Calculated properties

Crystal	Case	Functional	Remark	E$_{elec}$(products) − E$_{elec}$(reactants) [eV]	Δ$_r$G at 200 °C, p$_i$ = 1 bar for every gas [eV]	Δ$_r$G at 300 °C, p$_i$ = 1 bar for every gas [eV]	Δ$_r$G at 400 °C, p$_i$ = 1 bar for every gas [eV]
reaction Ru(Me-amd)2(CO)2(g) → Ru(s) + 2 C2H4(g) + 4 HCN(g) + 2 CO(g) + 3 H2(g)	Me-amd: N,N'-dimethylacetamidinate	rev-vdW-DF2	this method missed its lab check, putting depositions too far uphill	9.91	1.81	0.38	-1.04